Simulation summary

With PBE+D3(BJ), we obtain for the Va(S)× defect (next to 3 Sc) in trigonal ScVS₂Se₂ [P3m1] (24-site supercell, all Δμ = 0 relative to the elemental phases) a defect formation energy of 1.50 eV.
Calculations on a neutral O vacancy (next to 1 Ti) in Ba2ZrTiO6 [P4mm] (30-atom cell, from the pure elements) with DFT (PBEsol) yield a defect formation energy of 5.60 eV.
Calculations on a neutral Al vacancy (next to 4 As) in Ga3Al2As4Sb [Cm] (30-atom cell, from the pure elements) with DFT (PBEsol) yield a defect formation energy of 3.33 eV.
With DFT (LDA), we obtain for a neutral Se vacancy (site 2 of 3) in WMoSe3Te [P3m1] (24-atom cell, from the pure elements) (remark: doubtful: it includes the strain energy of another functional's geometry) a defect formation energy of 3.76 eV.
Calculations on the Vac(W)× defect in cubic Na₂WO₄ (56-site supercell, all Δμ = 0 relative to the elemental phases) with DFT (r2SCAN) (remark: doubtful: it includes the strain energy of another functional's geometry) yield a defect formation energy of 17.99 eV.
With DFT (PBEsol), we obtain for a neutral As vacancy (site 2 of 2) in Al4PAs3 [Amm2] (32-atom cell, from the pure elements) a defect formation energy of 3.80 eV.
Calculations on the Pb(Ba)× defect in orthorhombic Ba₂CaPbNb₄O₁₂ [Fmmm] (40-site supercell, all Δμ = 0 relative to the elemental phases) with DFT (LDA) (remark: doubtful: it includes the strain energy of another functional's geometry) yield a defect formation energy of 4.96 eV.
With PET-MAD-S 1.6 (machine-learned potential), we obtain for the Vac(Nb)× defect in cubic TiNbRu₂ intermetallic [Fm-3m] (32-site supercell, all Δμ = 0 relative to the elemental phases) a defect formation energy of 1.62 eV.
Calculations on a neutral Te vacancy (site 3 of 3) in WMoSeTe3 [P3m1] (24-atom cell, from the pure elements) with PET-OMAD-S (machine-learned potential) (remark: doubtful: it includes the strain energy of another functional's geometry) yield a defect formation energy of 2.66 eV.
Calculations on the Nᵢ× defect in Cu3Au-type Ag₃Au (supercell size: 32 atoms, chemical potential limit: Au-rich) with DFT (PBE) (remark: doubtful) yield a defect formation energy of 3.68 eV.
With r²SCAN+rVV10, we obtain for the Alᵢ× defect in monoclinic In₂AlPAs₂ [Cm] (30-site supercell, all Δμ = 0 relative to the elemental phases) (remark: doubtful) a defect formation energy of 3.44 eV.
With PET-MAD-S 1.6 (machine-learned potential), we obtain for the Vac(Te)× defect (site 3 of 8) in monoclinic ordered Mo₀.₂₅W₀.₇₅Te₂ [Pm] (24-site supercell, all Δμ = 0 relative to the elemental phases) (remark: doubtful: it includes the strain energy of another functional's geometry) a defect formation energy of 2.37 eV.
With DFT (r2SCAN), we obtain for the Znᵢ× defect in hexagonal potassium zinc phosphide (KZnP) [P6₃/mmc] (-1% biaxial (0001) strain, 24-atom supercell, elemental reference states) (remark: doubtful: it includes the strain energy of another functional's geometry) a defect formation energy of 2.39 eV.
Calculations on the Ge(Sn)× defect (4-fold site) in tetragonal ordered Sn₀.₅Ge₀.₂₅Si₀.₂₅O₂ [I-4] (24-site supercell, all Δμ = 0 relative to the elemental phases) with SCAN (remark: doubtful: it includes the strain energy of another functional's geometry) yield a defect formation energy of 1.51 eV.
With DFT (PBEsol), we obtain for the Oᵢ× defect in tetragonal ordered Ge₀.₅Si₀.₅O₂ [P-42₁m] (24-site supercell, all Δμ = 0 relative to the elemental phases) a defect formation energy of 4.07 eV.
Calculations on the Ge(Si)× defect (site 2 of 3) in monoclinic ordered Si₂.₅Ge₁.₅C [C2] (30-site supercell, all Δμ = 0 relative to the elemental phases) with DFT (PBE) yield a defect formation energy of 0.05 eV.
With DFT (r2SCAN), we obtain for the Vac(La)× defect in La₂Ti₂O₇ pyrochlore (44-site supercell, all Δμ = 0 relative to the elemental phases) a defect formation energy of 13.10 eV.
With SevenNet-l3i5 (machine-learned potential), we obtain for a neutral Ga-on-Al antisite in GaZnAlO4 [R3m] (28-atom cell, from the pure elements) a defect formation energy of 2.44 eV.
Calculations on the Vac(N)× defect (site 2 of 6) in trigonal indium gallium nitride (In₂GaN₃) [P3m1] (36-site supercell, all Δμ = 0 relative to the elemental phases) with DFT (LDA) yield a defect formation energy of 1.94 eV.
With DFT (PBEsol), we obtain for a neutral O interstitial in tetragonal WSi2 [I4/mmm] (27-atom cell, Si-rich) (remark: doubtful: it includes the strain energy of another functional's geometry) a defect formation energy of 1.52 eV.
Calculations on a neutral O vacancy (site 3 of 4) in GeTi2VO8 [Cmm2] (24-atom cell, from the pure elements) with DFT (PBE) yield a defect formation energy of 3.72 eV.
Calculations on a neutral Al vacancy (site 1 of 2) in ScGaAl2O6 [R3] (40-atom cell, from the pure elements) with DFT (PBE) yield a defect formation energy of 12.02 eV.
Calculations on the Sc(Y)× defect (site 1 of 2) in rhombohedral yttrium scandium indium nitride (Y₂Sc₂InN₅) [R3m] (30-site supercell, all Δμ = 0 relative to the elemental phases) with DFT (PBE) (remark: doubtful: it includes the strain energy of another functional's geometry) yield a defect formation energy of -0.52 eV.
With PET-OMat-S (machine-learned potential), we obtain for a neutral K vacancy in KTaO3 [Pm-3m] (35-atom cell, from the pure elements) a defect formation energy of 3.47 eV.
Calculations on the Brᵢ× defect in wurtzite LiBr (supercell size: 36 atoms, chemical potential limit: Li-rich) with optB88-vdW (remark: doubtful: it includes the strain energy of another functional's geometry) yield a defect formation energy of 4.87 eV.
With DFT (LDA), we obtain for the P(As)× defect (site 3 of 4) in rhombohedral ordered AlP₀.₂As₀.₈ [R3m] (40-site supercell, all Δμ = 0 relative to the elemental phases) (remark: doubtful: it includes the strain energy of another functional's geometry) a defect formation energy of -0.21 eV.
With PBE+D3(BJ), we obtain for the Vac(Se)× defect (site 2 of 3) in trigonal ordered MoS₁.₂₅Se₀.₇₅ [P3m1] (36-site supercell, all Δμ = 0 relative to the elemental phases) a defect formation energy of 2.73 eV.
Calculations on the Vac(Cl)× defect (4-fold site) in orthorhombic Ba₂BiSbO₄Cl₂ [Amm2] (30-site supercell, all Δμ = 0 relative to the elemental phases) with DFT (PBEsol) yield a defect formation energy of 4.02 eV.
Calculations on the Vac(Hf)× defect (site 1 of 2) in rhombohedral ordered Hf₀.₇₅Zr₀.₂₅C [R-3m] (32-site supercell, all Δμ = 0 relative to the elemental phases) with PET-MAD-S 1.6 (machine-learned potential) yield a defect formation energy of 9.46 eV.
With MACE-MPA-0 (machine-learned potential), we obtain for the Vac(O)× defect (next to 2 Mg and 4 Zn) in cubic ordered Mg₀.₂₅Zn₀.₇₅O [Pm-3m] (32-site supercell, all Δμ = 0 relative to the elemental phases) a defect formation energy of 5.28 eV.
Calculations on the Vac(Ba)× defect in rhombohedral BaSrPI [R3m] (28-site supercell, all Δμ = 0 relative to the elemental phases) with DFT (PBEsol) yield a defect formation energy of 4.71 eV.
Calculations on the Vac(Sn)× defect (site 2 of 2) in rhombohedral LiSbSn₂O₆ [R3] (30-site supercell, all Δμ = 0 relative to the elemental phases) with PET-OMat-S (machine-learned potential) yield a defect formation energy of 1.93 eV.